Computed values

HfNbMn [#74] by r2SCAN => states at Fermi level with spin-orbit coupling 0.62 per eV per atom, cohesive energy with spin-orbit coupling 5.25 eV/atom
Y8Pt3AsTe4 [#166] by r²SCAN+rVV10 => interband ε2 (0.5 eV) 50, interband ε2 (0.75 eV) 23, interband ε2 (1 eV) 13, interband ε2 (1.25 eV) 8.1, interband ε2 (1.5 eV) 5.5, interband ε2 (2 eV) 3.0